Calculated properties

Task: estimate the PBEsol result for diffusion of interstitial C in fcc iridium [Fm-3m] (path: the lowest for long-range travel) (remark: this method missed its lab check).
Answer: migration barrier at a hydrostatic volume change of -1.5% 1.802 eV, migration barrier at a hydrostatic volume change of +1.5% 1.609 eV, migration barrier at -2% biaxial strain in the (111) plane in the most favourable orientation 1.689 eV, migration barrier at +2% biaxial strain in the (111) plane in the most favourable orientation 1.160 eV, migration barrier at -1% strain under uniaxial stress along [100] in the most favourable orientation 1.721 eV and migration barrier at +1% strain under uniaxial stress along [100] in the most favourable orientation 1.665 eV

Q: What does PBEsol ΔSCF on r2SCAN+rVV10 geometries give for a Hf atom (bonded to 4 N, and to 2 Ru of the surface) of intact adsorbed Hf(NEtMe)4 on clean Ru(0001) (adsorption density 0.63 nm⁻²) (remark: its lab check passed, but had no case like this; its calibration, in a metal, may not carry over; less sure for a transition metal in a compound)?
A: The core-level Hf 4f7/2 binding energy (from the Fermi level, calibrated to one measured line) is 14.97 eV.

Task: estimate the LAK ΔSCF on r2SCAN geometries result for a Zn atom (neighbours O at 2.00, 2.00, 2.02, 2.05 and 2.44 Å; nearest metal Zn at 2.90 Å; 2.25 Å from the defect) at an O vacancy (charge +2; the missing O was bonded to 2 In and 2 Zn; nearest metals Zn at 2.3 Å, In at 2.4 Å, Zn at 2.5 Å, In at 2.6 Å and Zn at 3.0 Å) in amorphous In-Ga-Zn oxide (In:Ga:Zn = 5:1:6) (remark: not checked against measurements; a learned potential made the glass; without the cell's charged background, about 0.2 eV higher per unit of positive charge).
Answer: core-level Zn 2p binding-energy shift (relative to its element's mean in the defect-free film) 0.45 eV

Q: What does one-shot HSE06 on r2SCAN+rVV10 orbitals and geometries give for a freestanding (010)-oriented brookite (Pbca) TiO2 film 5 cation layers thick (indexing cell: 9.2 × 5.4 × 5.1 Å, adsorbates: none) (remark: not checked against measurements; one-shot gaps come out too wide in this compound; the k-mesh can miss a band edge)?
A: The electron affinity (mean of both faces) is 3.59 eV and the calculated band gap (counting any surface states) is 4.73 eV.

Q: What does rev-vdW-DF2 give for the dissociation of adsorbed CH3CCHCCH2 into adsorbed CH3CCHCCH and H on the Ni/Si-terminated NiSi(111) surface?
A: The C-H distance in the transition state (breaking bond) is 1.56 Å, the magnitude of the transition state's imaginary frequency (rigid slab) is 1026 cm-1, the net Bader charge on the adsorbate in the transition state is -2.27 e and the zero-point correction to the forward barrier is -0.17 eV.

Task: estimate the r2SCAN result for S substituting for Al at the Σ3 (112)[1-10] symmetric tilt grain boundary in IrAl with the CsCl structure (most open Al substitutional site, solute coverage 1/0.88 nm⁻²) (remark: not checked against measurements).
Answer: segregation energy from a substitutional site in bulk IrAl (negative if bound) -1.10 eV

Task: estimate the r2SCAN result for an O atom (bonded to 3 Ga at 1.81 to 1.97 Å) in amorphous Ga-Zn oxide (Ga:Zn = 2:1) (defect-free, quenched sample 2) (remark: such values missed their lab check; a learned potential made the glass).
Answer: quadrupole coupling C_Q of ¹⁷O 4.63 MHz and field-gradient asymmetry η 0.55

Q: What does a mean-field microkinetic model on rev-vdW-DF2 (worse than guessing on published processes) give for thermal ALD of Ni2Si on Ni-terminated δ-Ni2Si(100) (axes b < a < c) from Ni(tmeda)Cl2, then Si2Cl6, then H2 (doses: 10 Pa for 2 s then 100 Pa for 10 s then 100 Pa for 10 s, with 5 s purges, tmeda: tetramethylethylenediamine) (remark: this model missed its lab check; growth from the precursor alone may be false; the model has no sink for the precursor's carbon, so any that stays limits growth; no sign that the precursor is stable; rests on which adsorbates are assumed to crowd each other; the precursor may go on decomposing, so the real window may end far lower; a dose's limit may be the assumed depth at some temperatures)?
A: The highest temperature of the ALD window (scanned from 50 to 400 °C) is 400 °C.

Q: What does r2SCAN give for Al on Ru's site in a stack of amorphous Al2O3 between Ru(0001) electrodes (in the electrode's outer plane at interface 1, at a site bonded to 1 O + 9 Ru, 10.5×10¹³ per cm²) (remark: one site in one model)?
A: The length of the Al atom's shortest bond, to O is 1.78 Å and the Bader charge of the Al atom is 2.11 e.

Q: What does HSE06 give for a substitutional Al impurity at the Ga site next to a native O interstitial in beta-gallium sesquioxide (charge +1, spin 1/2, on the Ga site with 6 O at a mean 2.00 Å, about C1 symmetry, nucleus: Al with 6 O at 1.84 to 1.98 Å, part of the defect, 1.91 Å from the atom with the most spin) (remark: the isotropic part lacks core polarization)?
A: The isotropic ²⁷Al hyperfine coupling a is -6.05 MHz and the axial ²⁷Al hyperfine coupling b (A∥ = a + 2b) is 1.57 MHz.

Q: What does PBEsol give for P42/nmc-phase ZrO2 (tetragonal) (-1% biaxial strain relative to the polar phase's (111) plane, lowest-energy orientation for this phase) (remark: the same calculation in r2SCAN+rVV10 missed its lab check)?
A: The energy relative to the polar Pca21 film is 21.8 meV per formula unit.

Q: What does r2SCAN-D4//ωB97X-D3(BJ) give for the gas-phase dissociative ionization e⁻ + BHFCl → BFCl + H⁺ + 2 e⁻ (remark: not checked against measurements)?
A: The thermochemical threshold energy at 0 K is 17.90 eV.